Calculated properties

Ag2GaBS4(100) (space group No. 82), 11.0 Å thick layer by r2SCAN+rVV10 → EA 4.46 eV
Sr2NH(10-10) (space group No. 166), 5.4 Å thick layer by r2SCAN → EA 2.06 eV
La2OS2(010) (space group No. 36), 15.3 Å thick layer by PBEsol+D3 → EA 2.58 eV
Hf4ZrS8Te2 (space group C2/m), sheet, 1 layer by vdW-DF2 → EA 5.09 eV